DFT results

CdHg4ZnS6 [#8]
functional: PBEsol
shear modulus (Hill average): 18.11 GPa
Young's modulus (Hill average): 49.57 GPa
Poisson's ratio (Hill average): 0.369
longitudinal speed of sound in a polycrystal: 3.595 km/s
transverse speed of sound in a polycrystal: 1.639 km/s
elastic Debye temperature: 190.5 K

VSnO4 [#65]
functional: HISS
shear modulus (Hill average): 133.2 GPa
Young's modulus (Hill average): 342.4 GPa
largest spin moment on one atom: 0.870 μB
Poisson's ratio (Hill average): 0.286
longitudinal speed of sound in a polycrystal: 8.541 km/s
transverse speed of sound in a polycrystal: 4.678 km/s

Al3GaAs4 [#215]
functional: r2SCAN
shear modulus (Hill average): 45.54 GPa
Young's modulus (Hill average): 113.8 GPa
elastic constant C11: 117.0 GPa
elastic constant C12: 54.92 GPa
elastic constant C44: 58.88 GPa
Poisson's ratio (Hill average): 0.249

AlIn3PAsSb2 [#38]
functional: PBEsol
shear modulus (Hill average): 25.27 GPa
Young's modulus (Hill average): 65.41 GPa
highest zone-centre vibration of the computed cell: 328.0 cm⁻¹
energy of mixing from Al4PAsSb2 and In4PAsSb2 in the Amm2 structure: 16.34 meV/atom
Poisson's ratio (Hill average): 0.294
Vickers hardness (empirical estimate): 3.816 GPa

Al2AsSb [#6]
functional: MACE-MPA-0 (machine-learned potential)
shear modulus (Hill average): 27.24 GPa
Young's modulus (Hill average): 71.07 GPa
Poisson's ratio (Hill average): 0.304
Vickers hardness (empirical estimate): 4.113 GPa

Cs2Ca2PSb [P4mm]
functional: PBEsol
shear modulus (Hill average): 10.98 GPa
Young's modulus (Hill average): 27.83 GPa
elastic constant C11: 42.85 GPa
elastic constant C12: 6.80 GPa
elastic constant C13: 12.67 GPa
elastic constant C33: 30.49 GPa

Zr2TiPt9 [P-3m1]
functional: EAM (force field)
shear modulus (Hill average): 14.30 GPa
Young's modulus (Hill average): 41.65 GPa
highest zone-centre vibration of the computed cell: 224.6 cm⁻¹
energy of mixing from TiPt3 and ZrPt3 in the Pm-3m structure: -2.249 meV/atom
Poisson's ratio (Hill average): 0.456
longitudinal speed of sound in a polycrystal: 3.289 km/s

CaIrGaSn [Cmc21]
functional: PET-OMAD-S (machine-learned potential)
shear modulus (Hill average): 35.20 GPa
Young's modulus (Hill average): 91.30 GPa
Poisson's ratio (Hill average): 0.297
longitudinal speed of sound in a polycrystal: 3.744 km/s
transverse speed of sound in a polycrystal: 2.013 km/s
elastic Debye temperature: 246.1 K